DFT results

crystal & symmetry & case & theory & remark & average outward relaxation of the first-neighbor shell around the defect [Å] & largest host-atom relaxation distance [Å] \\
\hline
GaAlS$_{3}$ & Pnma, orthorhombic & neutral Al vacancy, 40-atom cell & r2SCAN meta-GGA & doubtful: the cell, or its vacuum, may be too small for this result & 0.197 & 0.784 \\
NiCu$_{2}$Si & I$\bar{4}$m2, tetragonal & neutral Cu vacancy (site 2 of 2), 32-atom cell & r2SCAN meta-GGA & - & -0.042 & 0.104 \\
Cu$_{2}$ZrSTe$_{2}$ & P$\bar{1}$, triclinic & neutral Te vacancy (4-fold site), 24-atom cell & r2SCAN meta-GGA & - & 0.426 & 0.701 \\
In$_{5}$Sn$_{3}$ & P4/mmm, tetragonal & neutral In vacancy (site 2 of 3), 32-atom cell & r2SCAN meta-GGA & - & -0.119 & 0.422 \\